## Sr2SnTiO6 in I4/m, No. 87
DFT-PBEsol results
volume: 12.5 Å³/atom

## NbMoN2 in Pmm2, No. 25
SevenNet-0 (machine-learned potential) results
volume: 10.7 Å³/atom

## Ge2SbInS5 in P3m1
r2SCAN+rVV10+SOC results
volume: 22.1 Å³/atom

## Hf2SiGe in C2/m
DFT-PBEsol results
volume: 17.7 Å³/atom